First-principles data

Compound; Case; Method; Remark; Shortest Cu–Cu bond length [angstrom]; Cu-Cu bond length (max) [angstrom]; Length of the Cu-O bond to the adsorbed species [angstrom]
adsorbate-free Cu (111) facet; "surface Cu atom (bonded to 9 Cu, and to O of the adsorbate; 0.1 Å above the adsorbate-free surface's top heavy atom; one of 4 alike) beside intact adsorbed Sn(OMe)4, surface coverage 1.14 nm⁻²"; r2SCAN+rVV10; partly dissociated, with a bond stretched by over 18%; 2.49; 2.67; 2.08